{"formula": "Ru2Ni4CoGe4", "sg": "P3m1", "xc": "LDA", "remark": "doubtful: it includes the strain energy of another functional's geometry", "enthalpy of formation [eV per atom]": -0.15}
{"formula": "YbLaSe2S", "sg": "Cmc2_1", "case": "under uniaxial strain of +2.25% in the [010] direction, other dimensions fixed", "xc": "GGA-PBEsol", "conduction-band effective mass [m0]": 0.55}
{"formula": "AlInAs2", "sg": "P3m1", "xc": "GGA-PBEsol", "enthalpy of formation [eV per atom]": -0.28}
{"formula": "WYP3", "sg": "Cmcm", "xc": "r²SCAN", "N(E) within ~0.2 eV of EF [states/eV per atom]": 0.233}